{"formula": "thermal ALD of Al3Ta on Al-terminated Al3Ta(110) from TaCp(CO)4, then Al(CH3CH(CH2)CH3)3", "case": "doses: 10 Pa for 2 s then 100 Pa for 10 s, with 5 s purges", "xc": "a mean-field microkinetic model on rev-vdW-DF2 (worse than guessing on published processes)", "remark": "this model missed its lab check; the model has no sink for the precursor's carbon, so any that stays limits growth; saturation is unsure, as dense layers rebuild the surface; the cycles deposit an excess of the co-reactant's metal; the co-reactant alone keeps depositing its own metal", "net number of Al atoms deposited per unit area per cycle at 400 °C [atoms/nm²]": 67000, "net number of Ta atoms deposited per unit area per cycle at 400 °C [atoms/nm²]": 0.00}
{"formula": "transfer of one hydrogen atom from NH3* to the surface, leaving NH2*, on Ru(0001) initially covered with 1.9 Cp rings/nm²", "case": "1.59 nm² cell", "xc": "RPBE//rev-vdW-DF2", "remark": "any barrier to entering the layer is left out", "Ea,app (from the gas-phase reactant) [eV]": 0.95}
{"formula": "C", "sg": "Fd-3m", "case": "interstitial Ni, neutral, 1e20 defects/cm³, 300 K, relaxation-time approximation", "xc": "r2SCAN + T-matrix and Boltzmann transport", "remark": "this method missed its lab check", "phonon frequency at 50% thermal conductivity accumulation [THz]": 12, "phonon MFP Λ at κ_cum/κL = 50% [nm]": 98}
{"formula": "Ruddlesden-Popper-type Sr3Ti2O7", "case": "(001) film clamped to the lattice of LaNiO3, space group Ccce", "xc": "DFT (PBEsol)", "remark": "not checked against measurements", "total-energy difference (strained minus stress-free cell) [meV per formula unit]": 160.1, "average in-plane stress (tensile positive) [GPa]": -6.7, "biaxial strain (positive = tensile) [%]": -2.34}